ordered Si0.5Ge0.25Sn0.25 in P3m1, trigonal, +2.25% uniaxial strain along [11-20] / GFN1-xTB (tight binding) / volume: 25.3 Å³ per atom